| formula | space group | theory | remark | DOS within ~0.2 eV of EF [states/eV per atom] |
|---|---|---|---|---|
| Sn2SiC | Cm | GGA-PBEsol | doubtful: the k-mesh, or the interpolation on it, may be too coarse | 0.258 |